Calculated properties

Calculations on pentanenitrile adsorbed on methylated amorphous SiO2 (a model of SiOCH), with 2.8 Si-CH3 and 1.4 OH per nm² (1.45 nm² cell, gas at 10 Pa) with transition-state theory on HSE06-D3(BJ)//r2SCAN+rVV10 (remark: not checked against measurements; one patch of a glass that a learned potential made; the slab may have a lower form) yield a log10 of the equilibrium fractional coverage by the intact molecule, ignoring reactions (250 °C) of -4.6.